Calculated properties

- Sr(OH)2 in P-3m1: r2SCAN+rVV10 electron band mass 0.48 m0